First-principles data

When ZrSn2S4Se2 (C2/m) (+3% biaxial strain in the (001) plane, other dimensions held) is calculated with optB88-vdW, the strain-induced change in total energy is 17.18 meV/atom and the mean in-plane normal stress in the tension-positive convention is 3.367 GPa.

When Sr4WSnO8 (P4/mmm) (+4.5% uniaxial strain along [100]) is calculated with MACE-MPA-0 (machine-learned potential), the strain-induced change in total energy is 13.77 meV/atom and the stress along the uniaxial loading direction (positive for tension) is 6.049 GPa.